According to MS1, C14H8O2 (P21/c) (at 0.5 GPa) has an electron effective mass of 3.00 m_0.

According to HSE06, Al2Ga2S5Se (No. 5) ((001) biaxial strain, ε = -1.5%) has an electron effective mass of 0.47 m_0.

According to r2SCAN+D3(BJ), C38H52N2Se2 (No. 2) (remark: doubtful: the cell isn't fully relaxed) has an electron effective mass of 1.65 m_0.

According to PBEsol, Hg2Mg6S7Se (No. 156) has an electron effective mass of 0.18 m_0.

At the PBEsol level, CuBSSe (No. 9) shows an electron effective mass of 0.43 m_0.

At the HSE06 level, Ba2SrMgTe4 (No. 10) (remark: doubtful) shows an electron effective mass of 0.38 m_0.

According to PBEsol, Ge5Si2 (No. 160) (under an applied pressure of 4.5 GPa) (remark: doubtful: the gap is so narrow that the bands may be inverted) has an electron effective mass of 0.25 m_0.

According to HSE06+D3, CuC2N3 (No. 63) (+1% uniaxial deformation along [001]) has an electron effective mass of 0.44 m_0.

According to rev-vdW-DF2, t-Se (+1.5% [11-20]/[0001] shear strain) (remark: doubtful: it relaxed to a cell whose proportions differ from the given one's by over 8%) has an electron effective mass of 0.10 m_0.

According to MS2, HfZrTi2O8 (Pm) has an electron effective mass of 1.37 m_0.

According to rVV10, C4H4N6S2 (No. 15) (under an applied pressure of 2 GPa) (remark: doubtful: two programs disagree under rVV10) has an electron effective mass of 3.98 m_0.

According to r2SCAN, Rb2KNaCu2Sb2 (No. 6) has an electron effective mass of 0.49 m_0.

According to mBJ, ilmenite-type MgGeO3 (-1% uniaxial deformation along [1-100]) has an electron effective mass of 0.43 m_0.

According to r2SCAN, Ca2GaSe4 (No. 14) has an electron effective mass of 0.51 m_0.

At the r2SCAN level, Zn2Cd2S2SeTe (No. 39) shows an electron effective mass of 0.13 m_0.

At the PBEsol level, YAlO3 (Pnma) (+3% biaxial strain in the (100) plane, other dimensions held) shows an electron effective mass of 1.44 m_0.